Q: What does r²SCAN+D3(BJ) give for ordered Zr0.5Ti0.5SeTe (P2/m)?
A: The ΔE_f is -1.17 eV per atom.

Task: estimate the HSE06 hybrid DFT result for Li6NCl3 (P-3m1).
Answer: ΔE_f -1.33 eV per atom

Q: What does N12 give for ZnSbTe (Pmn21)?
A: The ΔE_f is 0.01 eV per atom.

Q: What does DFT-LDA give for Al4ZnCu (I41/amd)?
A: The ΔE_f is -0.10 eV per atom.